Simulation summary

Q: What does GGA-PBE give for cubic Mo₃Cr in Fm3̄m?
A: The ΔEf is 0.05 eV per atom.

Q: What does PBE+D3(BJ) give for an isolated sheet of monoclinic Ga₂In₂SSe₃ in Cm (layer count 1)?
A: The ΔEf is -0.49 eV per atom.

Task: estimate the revPBE result for La2Ni4SiGe3 in Amm2 (remark: doubtful: it includes the strain energy of another functional's geometry).
Answer: ΔEf -0.67 eV per atom

Q: What does GGA-PBEsol give for Li3GaAl2O6 in C2/m?
A: The ΔEf is -2.57 eV per atom.

Q: What does LDA give for monoclinic Pb₂STe in Cm (remark: doubtful: it includes the strain energy of another functional's geometry)?
A: The ΔEf is -0.43 eV per atom.

Q: What does PET-MAD-S 1.6 (machine-learned potential) give for monoclinic Ga₃InCd₂S₈ in C2?
A: The ΔEf is -0.83 eV per atom.

Task: estimate the GGA-PBEsol result for WMo3Pt2Ag2 in Pm.
Answer: ΔEf 0.18 eV per atom

Q: What does r2SCAN+D3(BJ) give for CdMgAlGa3O8 in R3m (remark: doubtful: it includes the strain energy of another functional's geometry)?
A: The ΔEf is -2.35 eV per atom.

Q: What does GGA-PBE give for trigonal SnGe₂SeTe₂ in P3m1 (remark: doubtful: it includes the strain energy of another functional's geometry)?
A: The ΔEf is -0.19 eV per atom.

Task: estimate the GGA-PBE result for an isolated sheet of Sn₂SiGeS₈.
Answer: ΔEf -0.33 eV per atom

Q: What does GGA-PBEsol give for orthorhombic SnPd in Pnma?
A: The ΔEf is -0.57 eV per atom.

Task: estimate the r²SCAN result for HfPtS2Se2 in Imm2 (remark: doubtful: it includes the strain energy of another functional's geometry).
Answer: ΔEf -0.98 eV per atom

Q: What does r²SCAN give for monoclinic NbTaLiNaO₆ in C2 (remark: doubtful: it includes the strain energy of another functional's geometry)?
A: The ΔEf is -2.83 eV per atom.

Q: What does r²SCAN give for Hf3VO8 in C2/m (remark: doubtful: it includes the strain energy of another functional's geometry)?
A: The ΔEf is -3.53 eV per atom.

Q: What does WC give for rhombohedral PbBaSSe in R3m (remark: doubtful: it includes the strain energy of another functional's geometry)?
A: The ΔEf is -1.43 eV per atom.

Q: What does GGA-PBE give for TlGaSe2 in I4/mcm?
A: The ΔEf is -0.56 eV per atom.